DFT results

We ran vdW-DF2 on Pt5Cu [P4/mmm] and found that its electronic DOS in a window of about ±0.2 eV centered on the Fermi energy is 1.544 states/eV per atom. We ran DFT-PBEsol on Ru4NiAl5 [C2/m] (+1.5% uniaxial strain along [010]) and found that its electronic DOS in a window of about ±0.2 eV centered on the Fermi energy is 0.540 states/eV per atom, its strain energy E_s is 2.666 meV atom⁻¹ and its uniaxial stress (tension positive) is 4.442 GPa.